First-principles data

monoclinic yttrium copper sulfide Y6CuS5 (C2/m, monoclinic) | r2SCAN | n(Y 4d) per atom summed over filled states 2.2 | n(Cu 3d) per atom summed over filled states 9.6 | centre of gravity of the occupied Cu 3d states with respect to the Fermi energy -3.48 eV | n(S 3p) per atom summed over filled states 4.7 | centre of gravity of the occupied S 3p states with respect to the Fermi energy -5.22 eV